Simulation summary

niobium dioxide [P2<sub>1</sub>/c, no. 14]
functional: r2SCAN
magnetic moment: 0.00 μB/atom

CsAt [Fm-3m]
functional: r2SCAN+rVV10
magnetic moment: 0.00 μB/atom

Sc<sub>2</sub>ReTc<sub>3</sub> [P6<sub>3</sub>/mmc, no. 194]
functional: r2SCAN
magnetic moment: 0.00 μB/atom

Rh<sub>3</sub>ZnAl<sub>2</sub> [P4/mmm, no. 123]
functional: r2SCAN
magnetic moment: 0.00 μB/atom

CaAl<sub>2</sub>C<sub>2</sub> [P-3m1, no. 164]
functional: PBEsol
magnetic moment: 0.00 μB/atom

PdCu4Al2 [C2/m]
functional: r2SCAN
magnetic moment: 0.00 μB/atom

Nb<sub>2</sub>SnSb<sub>3</sub> [Fmm2, no. 42]
functional: r2SCAN+rVV10
magnetic moment: 0.00 μB/atom

LiCa<sub>2</sub>ScO<sub>4</sub> [I4/mmm, no. 139]
functional: r2SCAN
magnetic moment: 0.00 μB/atom

LiTl<sub>2</sub>TaTe<sub>4</sub> [I-42m, no. 121]
functional: r2SCAN+rVV10
magnetic moment: 0.00 μB/atom

rock salt silver bromide
functional: HSE06+D3
magnetic moment: 0.00 μB/atom

K<sub>2</sub>CaGe<sub>2</sub>Te<sub>2</sub>O<sub>12</sub> [C2/m, no. 12]
functional: HSE06+D3
magnetic moment: 0.00 μB/atom

BaP [Fm-3m, no. 225]
functional: r2SCAN
magnetic moment: 0.49 μB/atom

ScZrC<sub>2</sub> [R-3m, no. 166]
functional: r2SCAN
magnetic moment: 0.00 μB/atom

potassium iodate [Pc, no. 7]
functional: r2SCAN+rVV10
magnetic moment: 0.00 μB/atom

RaAc<sub>2</sub>Sn<sub>3</sub>O<sub>10</sub> [P4/mmm, no. 123]
functional: HSE06
magnetic moment: 0.00 μB/atom

TcRh2 [P63/mmc]
functional: r2SCAN
magnetic moment: 0.00 μB/atom

Ca<sub>3</sub>B<sub>2</sub>N<sub>4</sub> [Cmce, no. 64]
functional: r2SCAN
magnetic moment: 0.00 μB/atom

TlReO4 [P21]
functional: r2SCAN
magnetic moment: 0.00 μB/atom

tantalum carbosulfide [R3m, no. 160]
functional: PBE
magnetic moment: 0.00 μB/atom

Te2ICl [C2/m]
functional: HSE06+D3
magnetic moment: 0.00 μB/atom

NbC2O4 [Amm2]
functional: r2SCAN+rVV10
magnetic moment: 0.00 μB/atom

titanium(III) oxyfluoride [P4/mmm, no. 123]
functional: r2SCAN+U
magnetic moment: 0.00 μB/atom

ThAuSi [P-6m2, no. 187]
functional: r2SCAN
magnetic moment: 0.00 μB/atom

Na<sub>3</sub>Cu<sub>3</sub>As<sub>2</sub> [R-3m, no. 166]
functional: r2SCAN+rVV10
magnetic moment: 0.00 μB/atom